Calculated properties

crystal & symmetry & functional & volume per atom [Å^3/atom] \\
\hline
CaB$_{2}$C$_{2}$ & I4/mcm & r²SCAN & 11 \\
CaSi$_{7}$As$_{2}$ & P$\bar{4}$m2 & r²SCAN & 21 \\